First-principles data

DFT-LDA run on NiCoFe₂ [P4/mmm] finished: atomic volume = 10.0 Å³ per atom
DFT (PBE) run on C54-TiSi₂ (001), 8.6 Å film finished: specific surface energy = 1.90 J m-2
HSE06 hybrid DFT run on SC16 GaAs (110), 4.9 Å film (remark: doubtful: the cells may differ in a second way, such as a distortion that only some of them made, so their differences needn't come from the stated change) finished: CBM depth below vacuum = 4.13 eV [lab value: GaAs (F-43m): electron affinity = 4.07 eV (single crystal, (110) face, photoelectric threshold minus gap)]
DFT-LDA run on 15R-ZnS, neutral sulfur-site vacancy (site 3 of 5), 40-atom cell, S-rich finished: formation energy E_f = 4.04 eV
DFT (PBE) run on GaInPSb (11-20) [R3m], 8.6 Å film finished: specific surface energy = 0.23 J m-2
DFT (PBEsol) run on CuW (110) [P4/mmm], 3.7 Å film finished: workfunction = 4.43 eV
PBEsol+D3 run on InSe [Pnnm], phosphorus-on-selenium substitution, 1 in 16 (remark: doubtful) finished: calculated ε(lowest unoccupied) − ε(highest occupied) = 0.000 eV
rev-vdW-DF2 run on Sc₂Ge₂Te₅ [P-3m1], bromine-on-tellurium substitution (next to 6 Ge), 1 in 20 (remark: doubtful) finished: substitution energy = 0.27 eV
rev-vdW-DF2 run on MoSTe [P-3m1], neutral molybdenum-on-tellurium antisite defect, under +3% of biaxial strain in the (0001) plane (on the ordered crystal's own axes), 24-atom cell finished: mean radial shift ⟨Δr⟩ of the defect's first neighbours (negative if inward) = -0.078 Å, maximum change in position of a host atom = 0.095 Å
DFT (PBE) run on ReNa₂Br₆, isolated sheet finished: magnetic moment = 0.33 μ_B/atom
LDA (VWN) run on CdMg₂O₃ (010) [Immm], 4.4 Å film (remark: doubtful: it includes the strain energy of another functional's geometry) finished: specific surface energy = 0.95 J m-2
HSE06@PBE run on Al5P3As2 [Imm2], (100) surface, 5.9 Å film finished: CBM depth below vacuum = 4.98 eV